monoclinic Pd$_{4}$Au$_{3}$In$_{2}$ [No. 12] by OFR2 -> V/N 16.5 Å^3/atom